Calculated properties

HSE06 run on ordered In0.25Al0.75As (P-43m), W incorporated on the Al sublattice, chemically ordered alloy finished: shortest W–As bond length, q = -1 = 2.54 Å, displacement of W from the lattice site in charge state -1 = 0.00 Å